First-principles data

Task: estimate the r2SCAN meta-GGA result for an In atom (neighbours O at 2.04, 2.08, 2.14, 2.15 and 2.31 Å; nearest metal Ga at 2.97 Å; 2.53 Å from the defect) at an O vacancy holding two H (charge +1; as two H on metals; the missing O was bonded to 2 In, 1 Ga and 1 Zn; nearest metals Ga at 2.1 Å, In at 2.2 Å, Zn at 2.3 Å, In at 2.5 Å and Zn at 3.2 Å) in amorphous-phase InGaZnO4 (remark: a learned potential made the glass; the structure isn't a minimum in HSE06; this method's Ga and In couplings were 30 to 70% too small in two measured radicals; the isotropic part lacks core polarization; this form is never the stable one in HSE06).
Answer: Fermi contact term for ¹¹⁵In -46.2 MHz, ¹¹⁵In hyperfine coupling tensor principal component (smallest in magnitude) -44.9 MHz, principal value of A(¹¹⁵In) with the second-largest magnitude -45.8 MHz and principal value of A(¹¹⁵In) with the largest magnitude -48.0 MHz